Calculated properties

Calculations on N adatom on NH2/H-terminated Si(100)-(2×1) (one of each per dimer, all NH2 on the same side of the row) (0.85/nm² coverage) with r2SCAN+rVV10 (remark: the gap nearly closes, so it's sensitive to the cell and method; a bond of the surface opens) yield a surface distortion energy of 1.24 eV, an adsorbate-surface interaction energy relative to the deformed fragments of -6.24 eV, a nonlocal dispersion contribution to the adsorption energy of -0.09 eV, an adsorption-induced change in zero-point energy of 0.10 eV and a maximum adsorbate vibrational wavenumber (harmonic approximation) of 1130 cm-1. With r2SCAN+rVV10, we obtain for Si2H6 adsorbed on α-cristobalite SiO2(101) with 4.9 Si-CH3 per nm² (coverage 0.61 per nm², intact) a surface distortion energy of 0.02 eV, an adsorbate deformation energy of 0.00 eV, an adsorbate-surface interaction energy relative to the deformed fragments of -0.28 eV and a nonlocal dispersion contribution to the adsorption energy of -0.22 eV. Calculations on HNEt2 adsorbed on fluorinated α-Al2O3(0001), with 15.3 bridging F per nm² (adsorbed without dissociation, 0.73/nm²) with r2SCAN+rVV10 yield a surface distortion energy of 0.01 eV, an adsorbate deformation energy of 0.01 eV, an adsorbate-surface interaction energy relative to the deformed fragments of -0.43 eV and a nonlocal dispersion contribution to the adsorption energy of -0.29 eV.